Calculated properties

## LuTaSe₄ (P2/c, #13), at 2 GPa
HSE12s results
calculated smallest direct gap: 1.197 eV

## TaAu₅ (P4/mmm, #123), -0.75% uniaxial strain along [100]
LDA results
volume per atom: 16.6 Å³/atom